Computed values

With r²SCAN, we obtain for SrMgIrZn (R3m) a 5d orbital population per Ir atom (occupied states) of 8.8, an EF-referenced center of mass of the occupied Ir 5d partial DOS of -2.05 eV, a 3d orbital population per Zn atom (occupied states) of 10 and an EF-referenced center of mass of the occupied Zn 3d partial DOS of -7.22 eV.